Computed values

With r²SCAN, we obtain for LiN3 (C2/m) a vibrational free energy at 50 K of 103 meV atom⁻¹, a vibrational free energy at 100 K of 102 meV atom⁻¹, a vibrational free energy at 200 K of 93 meV atom⁻¹, a vibrational free energy at 298 K of 77 meV atom⁻¹, a vibrational free energy at 600 K of -4 meV atom⁻¹ and a vibrational free energy at 1000 K of -162 meV atom⁻¹.

Calculations on tetragonal HfS (I41md) with r²SCAN yield a vibrational free energy at 50 K of 42 meV atom⁻¹, a vibrational free energy at 100 K of 40 meV atom⁻¹, a vibrational free energy at 200 K of 26 meV atom⁻¹, a vibrational free energy at 298 K of 3 meV atom⁻¹, a vibrational free energy at 600 K of -109 meV atom⁻¹ and a vibrational free energy at 1000 K of -316 meV atom⁻¹.